Simulation summary

At the rev-vdW-DF2 level, an ordered monolayer of the thiol C11H24S (R-SH → RS* + H*, R = undecyl, H* on a surface anion) on bare monoclinic HfO2(-111) (4.58 molecules per nm², 2 per cell) (remark: this kind of calculation missed its lab check; protons moved, so the layer isn't quite the equation's product) shows a monolayer thickness d between the uppermost atoms of the uncoated substrate and of the molecules, neglecting H of 11.7 angstrom. According to optB86b-vdW on r²SCAN geometries, Ni on N's site in Ta4N3 (I4/mmm) (an ordered alloy, the lowest of the inequivalent sites) (remark: not checked against measurements) has an E_sol(Ni) vs. bulk Ni and N2 of 4.79 eV. According to r²SCAN, an O atom (bonded to 4 Zn; 3.88 Å from the defect) at interstitial H (charge -1; as H on metal; nearest metals Zn at 1.6 Å, Zn at 1.9 Å, In at 2.9 Å, Zn at 3.0 Å and Zn at 3.0 Å) in amorphous In-Zn oxide (In:Zn = 1:3) (remark: not checked against measurements; a learned potential made the glass; usually not the lowest form at this charge; without the cell's charged background, about 0.2 eV higher per unit of positive charge; with the core hole its sign may differ) has an initial-state O 1s binding energy relative to the average for oxygen in the defect-free film of -0.01 eV and a defect-induced initial-state shift in the O 1s binding energy of the same atom of 0.11 eV. According to r²SCAN, a stack of monoclinic HfO2(001) between TiN(111) electrodes (interface no. 2) (remark: one small model of the interface; the same calculation in HSE06 failed its lab check) has a metal–dielectric conduction band offset (CBO) relative to E_F of 0.93 eV. According to PW6B95-D3(BJ)//ωB97X-D3(BJ), the gas-phase silylation Rh(EtCp)(chd) + SiH4 → Rh(SiH3)(chd) + EtCpH (EtCpH: 1-ethylcyclopentadiene, chd: 1,3-cyclohexadiene) (remark: not checked against measurements; part of the path wasn't followed, so the barrier may be higher) has a TS enthalpy at 298 K relative to separated reactants (singlet pathway, step 2 of 2) of 78.6 kJ mol⁻¹. At the ωB97X-D3(BJ) level, the product complex of the gas-phase reaction RuCp2 + Si(OH)(NH2)3 → Ru(OSi(NH2)3)Cp + CpH (singlet; second reactant: a molecular model of a silanol on nitride; surface modeled: silicon nitride) shows a d(Ru–C) for the bond broken by the reaction of 2.16 angstrom, a Ru–C Mayer BO (bond cleaved in the reaction) of 1.31, a d(H–O) for the bond broken by the reaction of 2.25 angstrom, a H–O Mayer BO (bond cleaved in the reaction) of 0.00, a Ru–O separation for the bond created by the reaction of 2.11 angstrom and a Ru-O MBO (bond formed on reaction) of 0.50. According to scalar-relativistic r²SCAN, the Si–Ag pair (neutral atoms, isolated) (in the lowest electronic state located) has an excitation energy from the lowest to the next electron configuration found at 0.3 Å of 0.11 eV, an excitation energy from the lowest to the next electron configuration found at 0.35 Å of 0.01 eV, an excitation energy from the lowest to the next electron configuration found at 0.4 Å of 0.12 eV, an excitation energy from the lowest to the next electron configuration found at 0.8 Å of 0.28 eV, an excitation energy from the lowest to the next electron configuration found at 1.2 Å of 0.73 eV and an excitation energy from the lowest to the next electron configuration found at 1.3 Å of 0.41 eV. At the HSE06 level, substitutional Cr on the Si site in alpha-quartz SiO2 (most stable geometry for each charge state) (remark: the supercell may bias an open shell's anisotropy; not checked against measurements) shows a lowest principal value of the defect elastic dipole, q = -1, Fermi energy at the valence-band maximum (expansion positive) of 0.8 eV, an elastic dipole tensor, middle principal component, q = -1, E_F at VBM, positive if the defect expands the lattice of 1.3 eV and an elastic dipole tensor, max. principal value (q = -1, E_F at VBM, > 0 for expansion) of 8.1 eV. According to a collision-limit estimate on ωB97M-V//PBE0-D3(BJ), the gas-phase reaction Ba(allyl)2 → Ba(allyl) + allyl (remark: not checked against measurements) has an upper-bound log10 k(p→∞) at 200 °C, with k in s⁻¹ of -8.7, an upper-bound log10 k(p→∞) at 300 °C, with k in s⁻¹ of -3.9 and an upper-bound log10 k(p→∞) at 400 °C, with k in s⁻¹ of -0.6. According to RPBE, F migration by the interstitial mechanism in W (Im-3m) (path: the lowest for long-range travel) (remark: the same calculation in PBEsol missed its lab check) has a lowest principal component of the activation elastic dipole tensor, transition state minus the orientation average of the ground state (positive if the crystal expands) of -6.1 eV, an intermediate principal component of the activation elastic dipole, saddle point minus orientation-averaged ground state (positive if it expands the crystal) of 2.5 eV and a ΔP_max, largest principal elastic dipole of the transition state after subtracting the orientation-averaged ground-state dipole (positive for dilatation of the crystal) of 5.1 eV. According to rev-vdW-DF2, adsorbed Si2H6 on Mo(111) (remark: some starts fell apart, so it may be short-lived) has a change in zero-point energy upon adsorption of -0.06 eV, a q_Bader(ads) of -0.80 e, a Δφ on adsorption at 1.2 nm² per adsorbate of 0.07 eV and a highest unscaled harmonic adsorbate frequency ω_max of 2102 cm-1. At the ωB97M-V//ωB97X-D3(BJ) level, gaseous GeF2(NH2)2 (name: diaminodifluorogermane) (remark: not checked against measurements) shows an ionization energy without geometry relaxation of 10.91 eV, an adiabatic IP of 9.93 eV, an AEA of 0.18 eV and a vertical detachment energy of the anion of 2.48 eV.